DFT results

FeGeSi30 (P1) by DFT-r2SCAN -> VB1–VB2 splitting 0.28 eV
monoclinic NaGaBr3 (No. 11) by r2SCAN+rVV10 -> VB1–VB2 splitting 0.00 eV
C12H6N4O2Zn (Pc) by r2SCAN+rVV10 -> VB1–VB2 splitting 0.12 eV
triclinic C8H14CaCl2N6O4 (No. 2) by r2SCAN+rVV10 -> VB1–VB2 splitting 0.00 eV
Rb2AgLuCl6 (Fm-3m) by r2SCAN+rVV10 -> VB1–VB2 splitting 0.00 eV
tetragonal Ba5Ho8Zn4O21 (No. 87) by DFT-r2SCAN -> VB1–VB2 splitting 0.01 eV
rhombohedral RbAg2InBr6 (No. 146) by r2SCAN+rVV10 -> VB1–VB2 splitting 0.00 eV